Calculated properties

- Ta(NH2)I5* decomposition to TaI5* and NH2* over the N-terminated (10-11) facet of epsilon-TaN: rev-vdW-DF2 (remark: this method missed its lab check; the path may rise further; only an estimate, as no saddle converged; a reactant or product has no intact minimum) activation barrier from the adsorbed reactant 0.24 eV
- reaction MoCp2* → Mo(cyclo[CCHCHCHCH])(Cp)* + H* on Si-terminated Mo5Si3(110): optB88-vdW//rev-vdW-DF2 (remark: this method puts whole depositions too far uphill) reaction energy (each species adsorbed separately) -0.79 eV
- short-circuited TiN(111)/HfO2(001)/TiN(111) capacitor with a polar Pca2_1 film and Ti-terminated electrodes, 8 cation planes thick, rock-salt TiN strained to fit the film, abrupt single-domain model, polarization counted from cubic fluorite, with 1 O removed for each outermost cation at its top interface, polarized toward the top interface, planes counted from the interface that the polarization points away from: r2SCAN+rVV10 (remark: not checked against measurements) mean cation Bader charge in cation plane 7 2.61 e, mean cation Bader charge in cation plane 8 1.08 e
- bare monoclinic-phase HfO2 (-111) substrate, Cl atom (bonded to 2 Hf of the surface) of reacted WCl6 (split into Cl5W (on Hf and O) and Cl (on Hf)), coverage = 0.76/nm2: PBEsol ΔSCF on r2SCAN+rVV10 geometries (remark: its lab check passed, but had no case like this; other products may be lower) core-level Cl 2p3/2 binding energy (from the vacuum level of the adsorbate-free surface, calibrated to one measured line) 203.81 eV
- pre-reactive complex for the protonolysis reaction GaF3 + HBr → GaBrF2 + HF in the gas phase, calculated as a singlet: ωB97X-D3(BJ) entropy at 298 K and 1 bar relative to the separated reactants -109.1 J/(mol K), total Hirshfeld charge on the first reactant's atoms -0.30 e
- activated complex through which MoBr4 and SiCl4 exchange ligands in the gas phase to form MoBr3Cl and SiBrCl3, via the spin-triplet route: ωB97X-D3(BJ) Si-Br distance (forming bond) 2.50 Å, Si-Br Mayer bond order (forming bond) 0.67
- a-InGaZnO4 surface at a coverage of 6.9 OH/nm², band of the bend of OH bonded to Ga and In (the 2nd highest in wavenumber of 4 such; one mode per cell) at the reacting site before the step O-H* + MoO2Cl2 → O-MoO2Cl* + HCl, 1.2 nm² surface cell: DFT (PBEsol) (remark: not checked against measurements; one small patch, and a learned potential made the glass) infrared intensity (per cell, field normal to the surface) 6.6 km/mol
- clean InAs (111)B substrate with the (2×2) surface structure, reaction Ga(C2H5)3(g) → Ga(C2H5)2* + C2H5* (dissociative adsorption) at two atoms of one trimer (bare As and bare As), 1.92 nm² supercell: rev-vdW-DF2//r2SCAN+rVV10 (remark: not checked against measurements) adsorption energy before reaction (negative if bound) -0.79 eV, reaction energy (from the separated reactants to the product, at the best site found) -1.18 eV